First-principles data

We ran HSE06 on K2Zr3OF12 in R-3m, No. 166 and found that its optical dielectric constant is 2.40, its refractive index n is 1.55, its n_max − n_min is 0.027, its normal-incidence reflectivity from ε∞ is 0.046 and its electronic polarizability is 18.6 Å³ per formula unit.